Computed values

tetragonal FrNa₂TaSe₄ (I-42m) by r²SCAN+rVV10 → field gradient Vzz (Ta) -4.40 ×10²¹ V/m², field gradient's asymmetry (Ta) 0.00, quadrupole coupling size (Ta) 338 MHz, highest NQR line (Ta) 72.3 MHz, field gradient Vzz (Se) -1.51 ×10²¹ V/m², field gradient's asymmetry (Se) 0.74